Pt(100) [Fm-3m] deposited on Ba2OTe(001) [P4/nmm] by r²SCAN+rVV10 (remark: this method failed a lab check: work of separation) → work of separation 1.52 J/m²
MgCu2 on InAlAs2(001) by DFT (r2SCAN) → interface energy 0.40 J/m²